Simulation summary

[r2SCAN+rVV10] Ag₃TeS₃Br [R3m]: quadrupole coupling size (S) = 30.8 MHz, highest NQR line (S) = 16.1 MHz, field gradient Vzz (Br) = -13.1 ×10²¹ V/m², field gradient's asymmetry (Br) = 0.00, quadrupole coupling size (Br) = 97.5 MHz, highest NQR line (Br) = 48.7 MHz
[r2SCAN meta-GGA] Au₈Cu₂Hf [C2/m]: volume = 16.7 Å³/atom
[r2SCAN meta-GGA] Ti5Co4In [P4/mmm]: mean Bader charge (Ti) = 1.23 e, mean Bader charge (Co) = -1.33 e, mean Bader charge (In) = -0.81 e
[r2SCAN shifted to the HSE06 gap] AgAl₂O₇B₂ [C2]: refractive index at 589 nm (along a) = 1.40, refractive index at 589 nm (along b) = 2.47, refractive index at 589 nm (perpendicular to the ab plane) = 3.48
[r2SCAN meta-GGA] Zn₅PtPd₄ [P4/mmm] (remark: metallic, and in good metals electrons carry most of the heat): bulk over shear modulus = 2.62, longitudinal sound speed = 4.75 km/s, transverse sound speed = 2.39 km/s, mean sound speed = 2.68 km/s, Debye temperature = 331 K, minimum lattice thermal conductivity = 0.91 W/(m K)
[r2SCAN meta-GGA] PtCoP [P4/nmm]: interband ε2 (3 eV) = 12, interband ε2 (5 eV) = 11
[r2SCAN meta-GGA] ZnCu₂MgLa [I4̄m2]: plasma frequency = 5.48 eV, rms Fermi velocity = 6.06 ×10⁵ m/s, resistivity times mean free path = 10.3 ×10⁻¹⁶ Ω m², lowest plasma frequency = 5.42 eV, highest plasma frequency = 5.50 eV, resistivity times mean free path along best axis = 10.2 ×10⁻¹⁶ Ω m²
[r2SCAN+rVV10] Zn₂CdCl₆ [C2/c]: mean Bader basin volume (Cd) = 16.7 Å³, mean Bader basin volume (Zn) = 12.2 Å³, mean Bader basin volume (Cl) = 30.6 Å³